Calculated properties

## AlGaO₂ (Imm2, orthorhombic)
r²SCAN results
remark: doubtful: the cell and its end members may not have kept one structure
excess enthalpy over a mechanical mixture of Immm GaO and Immm AlO: -59.59 meV per atom